With DFT-r2SCAN, we obtain for CaGa2As2O7 (space group R32) an electron mass (in the ab plane) of 1.1 m_e.